Compound, Space group, Functional, Calculated E_gap [eV]
TiNbZn, Imm2, HSE06, 0.0